First-principles data

Task: estimate the r²SCAN on r²SCAN+rVV10 geometries result for a C atom (in C12H33HfN4; bonded to 3 H and N; one of 4 alike) of reacted Hf(NEtMe)4 (turned into C12H33HfN4 (with H from the slab, on O)) on Si(100)-(2×1):H,OH with one of each on every dimer and all OH along the same edge of the row (surface coverage 0.42 nm⁻²) (remark: other products may be lower).
Answer: C Bader charge (ground state) 0.32 e, Bader charge on core-ionised C, counting the hole's positive charge -0.80 e, adsorbate Bader electron gain in the core-hole state (overstates charge transfer) 0.10 and initial-state C 1s CLS range over like atoms (max − min) 0.65 eV

Q: What does r²SCAN on r²SCAN+rVV10 geometries give for a C atom (in C5H7O2; bonded to O and 2 C; one of 2 alike) of reacted acetylacetone (enol) (split into C5H7O2 (on Si) and H (on O)) on dried amorphous SiO2, with strained, exposed Si and 1.4 free OH per nm² (coverage 0.69 per nm²) (remark: one small patch, and a learned potential made the glass; the surface is metastable, as it has a lower form; other products may be lower)?
A: The C Bader charge (ground state) is 0.73 e and the initial-state C 1s CLS range over like atoms (max − min) is 0.16 eV.

Task: estimate the r²SCAN on r²SCAN+rVV10 geometries result for a C atom (in C11H24N3Zr, which has no bond to the surface; bonded to H, 2 C and Zr; one of 5 alike) of reacted ZrCp(NMe2)3 (turned into C11H24N3Zr (with H from the slab, with no bond to the surface)) on ruthenium (0001) bearing a complete H adlayer in the fcc positions (surface coverage 0.99 nm⁻²) (remark: other products may be lower; the hole is probably overscreened in this small cell; a charge-transfer final state, so the main line may lie higher).
Answer: Bader charge on core-ionised C, counting the hole's positive charge -1.30 e and adsorbate Bader electron gain in the core-hole state (overstates charge transfer) 0.75

Task: estimate the r²SCAN on r²SCAN+rVV10 geometries result for a C atom (bonded to H, 2 C and Mo; one of 6 alike) of intact adsorbed Mo(C6H6)2 on bare (110)-oriented molybdenum surface (surface coverage 0.89 nm⁻²) (remark: partly dissociated, with a bond stretched by over 18%; at best metastable, as a reacted form is lower).
Answer: C Bader charge (ground state) -0.15 e, Bader charge on core-ionised C, counting the hole's positive charge -1.28 e, adsorbate Bader electron gain in the core-hole state (overstates charge transfer) 0.93 and initial-state C 1s CLS range over like atoms (max − min) 0.32 eV

Task: estimate the r²SCAN on r²SCAN+rVV10 geometries result for a C atom (in C8H8O2Ru; bonded to 2 H and 2 C; one of 2 alike) of the adsorbed product of the step Ru(chd)(CO)3 → Ru(chd)(CO)2* + CO (chd = 1,3-cyclohexadiene) on surface-hydroxylated m-HfO2(-111) (2.3 OH_t and 2.3 OH_br per nm²) (surface coverage 0.76 nm⁻²) (remark: the product may have lower forms).
Answer: C Bader charge (ground state) 0.06 e, Bader charge on core-ionised C, counting the hole's positive charge -1.05 e, adsorbate Bader electron gain in the core-hole state (overstates charge transfer) 0.11 and initial-state C 1s CLS range over like atoms (max − min) 0.13 eV

Task: estimate the r²SCAN on r²SCAN+rVV10 geometries result for a C atom (bonded to 3 H and N; C-N 1.45 Å) of intact adsorbed ZrCp(NMe2)3 on bare α-Al2O3 (0001) substrate (surface coverage 0.73 nm⁻²) (remark: partly dissociated, with a bond stretched by over 18%; at best metastable, as a reacted form is lower).
Answer: C Bader charge (ground state) 0.33 e, Bader charge on core-ionised C, counting the hole's positive charge -0.76 e and adsorbate Bader electron gain in the core-hole state (overstates charge transfer) 0.16

Q: What does r²SCAN on r²SCAN+rVV10 geometries give for a C atom (bonded to 3 H and C; one of 2 alike) of intact adsorbed AlMe2(OiPr) on pristine TiN (100) facet (surface coverage 0.86 nm⁻²) (remark: the hole is probably overscreened in this small cell)?
A: The Bader charge on core-ionised C, counting the hole's positive charge is -1.14 e and the adsorbate Bader electron gain in the core-hole state (overstates charge transfer) is 0.49.